At the r2SCAN on r2SCAN+rVV10 geometries level, a free-standing (001) slab of polar orthorhombic (Pca21) Hf$_{0.5}$Zr$_{0.5}$O$_{2}$ with 8 cation layers (polar axis ∥ c, alternating Hf/Zr planes, 2 H$_{2}$O added per face per 26 Å², +/− faces from as-cut P) (remark: not checked against measurements; the film left that phase as it relaxed, and what it became depends on the search; sensitive to the arrangement of H) shows a ΔE$_{vac}$ (P+ surface minus P− surface) of 0.00 eV. At the HSE06 on r2SCAN+rVV10 geometries level, a free-standing (101) slab of polar orthorhombic (Pca21) HfO$_{2}$ with 8 cation layers (slab at -3% equibiaxial strain, polar axis along [001], coverage of 1 OH⁻ (positive face) and 1 H⁺ (negative face) per 34 Å²) (remark: not checked against measurements; sensitive to the arrangement of H) shows a ΔE$_{vac}$ (P+ surface minus P− surface) of 0.16 eV.